RPBE predicts that Mg at the Σ3 (111)[1-10] symmetric tilt grain boundary (coherent twin) in fcc Al (1.21 solute atoms per nm²) (remark: the same calculation in r2SCAN missed its lab check; the solute's site lies off the boundary plane) has a min. E_seg, E(most stable segregation site) − E(most stable site in bulk Al) of -0.03 eV.